AgAuLiPO4 (I-4, tetragonal)
functional: RPA@r2SCAN
remark: doubtful: the cell and its end members may not have kept one structure
energy relative to the composition-weighted average of Ag2LiPO4 and Au2LiPO4 in their I-4 forms: -1.276 meV per atom